Computed values

MoCrO$_6$ (Amm2), +1.2% equibiaxial strain in (001) | PBEsol | mean electron mass 0.89 electron masses